1. Ni6Cu4AlGa (space group C2/m): DFT (PBEsol) density 8.790 g cm⁻³, mean NN distance 2.416 Å, a-axis length 11.71 Å, cell parameter along the b axis 4.012 Å, unit-cell parameter c 6.798 Å, cell angle beta (conventional cell) 123.7 degrees